Computed values

SOCl2 adsorbed on α-cristobalite SiO2(101) with 2.4 OSiMe3 and 2.4 OH per nm², coverage 0.61 per nm², reacted: CH3SOCl2 (with CH3 from the surface, on Si)
functional: r2SCAN+rVV10
remark: not checked against measurements; one of several forms of this termination; other products may be lower
energy change on reactive adsorption of the gas-phase molecule (negative if exothermic): -0.80 eV

SO2 on OH/H-terminated Si(100)-(2×1), one of each per dimer, with the OH groups all on one side of the dimer row, coverage 0.85 per nm², reacted: 2 of its O on 1 Si, inserted into a surface bond, and in the surface 1 Si-Si bond opened
functional: HSE06-D3//r2SCAN+rVV10
remark: not checked against measurements; other products may be lower
energy change on reactive adsorption of the gas-phase molecule (negative if exothermic): -1.84 eV